Simulation summary

Compound; Space group; Method; Calculated energy band gap [eV]
Ca2Ta2O7 (calcium pyrotantalate); #4; an optimally tuned hybrid with spin-orbit coupling; 5.69